{"formula": "Zr3Bi", "sg": "P63/mmc", "xc": "HSE", "volume [Å³ per atom]": 22.7}
{"formula": "AlCoIrTa", "sg": "R3m", "case": "biaxially strained by -3% in the (110) plane", "xc": "MACE-MPA-0 (machine-learned potential)", "highest zone-centre vibration of the computed cell [cm⁻¹]": 336.6, "energy relative to the unstrained cell [meV/atom]": 30.69, "mean in-plane stress, positive in tension [GPa]": -12.49}
{"formula": "PtRuSc2", "sg": "P4/mmm", "xc": "vdW-DF3-opt1", "density of states within about 0.2 eV of the Fermi level [states/eV per atom]": 0.259}
{"formula": "BiSbTe5", "sg": "Cm", "xc": "r²SCAN+D3(BJ)", "remark": "doubtful", "mean electronic relative permittivity": 17.83, "long-wavelength refractive index (mean over directions)": 4.222}
{"formula": "AuCa2P", "sg": "R3m", "xc": "PBE0", "calculated smallest direct gap [eV]": 1.726}
{"formula": "Mg2Ga", "sg": "P4/nmm", "case": "on the lattice of Mg2Si", "xc": "GGA-PBEsol", "resistivity from phonons at 300 K (in the basal plane) [μΩ cm]": 9.471, "resistivity from phonons at 300 K (along c) [μΩ cm]": 16.78, "electron-phonon coupling constant λ": 0.424, "electrons' mean free path at 300 K [nm]": 10.92}
{"formula": "Ti3VCN3", "sg": "R3m", "xc": "r²SCAN", "calculated band gap [eV]": 0.00}
{"formula": "Mg5CaAs4", "sg": "P-3m1", "xc": "r²SCAN", "lattice constant a [Å]": 4.304, "lattice constant c [Å]": 13.86, "density [g/cm³]": 3.446, "mean distance to the nearest neighbour [Å]": 2.696}
{"formula": "Au5Nb", "sg": "Cmmm", "case": "under uniaxial strain of -2.4% in the [001] direction", "xc": "r²SCAN", "density of states within about 0.2 eV of the Fermi level [states/eV per atom]": 0.768, "energy relative to the unstrained cell [meV/atom]": 1.196, "uniaxial stress, positive in tension [GPa]": -1.086}
{"formula": "Au3ZnAl2", "sg": "P4/mmm", "xc": "GGA-PBEsol", "bulk modulus [GPa]": 136}
{"formula": "PtSnO4", "sg": "Fdd2", "xc": "r²SCAN", "density [g/cm³]": 9.054, "mean distance to the nearest neighbour [Å]": 2.015, "lattice constant a [Å]": 9.254, "lattice constant b [Å]": 9.342, "lattice constant c [Å]": 6.412, "mean distance from Pt to its 6 nearest neighbours [Å]": 2.023}
{"formula": "Al2GaAs2Sb", "sg": "Imm2", "case": "biaxially strained by +2.4% in the (010) plane", "xc": "BEEF-vdW", "energy relative to the unstrained cell [meV/atom]": 11.15, "mean in-plane stress, positive in tension [GPa]": 2.826}